Within PBEsol on r²SCAN geometries, Ta incorporated on the W sublattice in tungsten disilicide (WSi2) [I4/mmm] (remark: not checked against measurements; may not be converged with the cell's size) is found to have a heat of solution of tantalum (references: bulk Ta and bulk W) of -0.24 eV.

P in place of one Ni atom 1.4 Å below the Al-terminated NiAl(100) surface was studied in rev-vdW-DF2 (remark: metastable, as the impurity lies over 1 eV lower away from the site), where its height of P relative to the top atomic plane of the clean surface equals -1.64 Å, its P displacement from the ideal lattice site equals 0.35 Å, its minimum P–Ni interatomic distance equals 2.42 Å, its minimum P–Al interatomic distance equals 2.45 Å, its Bader charge of the phosphorus atom equals -1.85 e and its maximum host-atom displacement Δr_max equals 0.26 Å.

Within HSE06 (partly with r²SCAN force constants) + T-matrix and Boltzmann transport, Cu incorporated on the In sublattice in bixbyite indium oxide (indium site of S6 point symmetry, charge q = +2, scattering from mobile carriers omitted, [defect] = 1 × 10²⁶ m⁻³) (remark: the same calculation in r2SCAN missed its lab check on dopants that give free carriers) is found to have a κ_lat at 300 K with the defects modeled as pure mass disorder of 12.5 W/(m K).

A substitutional I dopant in niobium (Nb) [Im-3m] was studied in r²SCAN, where its relaxation volume V_rel calculated with a supercell of 216 lattice sites equals 3.8 Å^3, its distance from the point-defect atom to the closest niobium atom equals 2.93 Å and its Bader charge of the I defect atom equals -0.95 e.